Computed values

[r²SCAN] sigma-9 (221)[1-10] symmetric tilt grain boundary in bcc Mo containing Au, area per solute atom of 0.89 nm² (remark: this method missed its lab check): segregation energy from a substitutional site in bulk Mo (negative if bound) (most stable site) = -1.52 eV
[r²SCAN] hafnium segregated at the Mo(110)∥TiN(001) coincidence interface, substituting on the most open Mo site, one solute atom per 0.84 nm², matched at 12:10 surface cells, rotated by 26.2°, TiN strained by -1.9% and -4.1% (remark: not checked against measurements; an idealized interface, with no sites tried inside the TiN): segregation energy from a substitutional site in bulk Mo (negative if bound) = -0.45 eV
[GGA-PBEsol] Nb at the coincidence interface of Mo(110) with N-terminated WC-type TaN(0001), one solute atom per 1.05 nm², matched at 15:14 surface cells, rotated by 0.4°, TaN strained by 1.4% and -0.7% (remark: not checked against measurements; an idealized interface, with no sites tried inside the TaN): segregation energy from a substitutional site in bulk Mo (negative if bound) (most stable site) = -0.57 eV
[r²SCAN+rVV10] Si impurity at the coincidence-matched Mo(110)/bilayer-graphene heterointerface, most open Mo lattice site, one substitutional solute per 1.12 nm² of interface, 16:22 surface-cell coincidence, 6.2° rotation between lattices, graphene strain -0.1% / -2.6% (remark: not checked against measurements; an idealized interface, with no sites tried inside the graphene): segregation energy from a substitutional site in bulk Mo (negative if bound) = -1.11 eV